Simulation summary

With r2SCAN, we obtain for CaTa2O6 [No. 147] a density of 6.91 g/cm³ and a cohesive energy of 7.14 eV/atom.
Calculations on LuPt2 [Imma] with r2SCAN yield a density of 16.29 g/cm³, an energy above competing phases of 164 meV/atom, a cohesive energy of 6.29 eV/atom and a states at Fermi level of 0.47 per eV per atom.
Calculations on ZrTiO4 [No. 7] with r2SCAN yield a density of 5.13 g/cm³, an energy above competing phases of 16 meV/atom and a cohesive energy of 7.14 eV/atom. As measured, ZrTiO4 (orthorhombic, Pbcn) has a density of 5.15 g/cm³ (theoretical density from unit cell).
Calculations on YTiO3Cl [No. 12] with r2SCAN yield a density of 4.03 g/cm³, an energy above competing phases of 52 meV/atom and a cohesive energy of 6.46 eV/atom.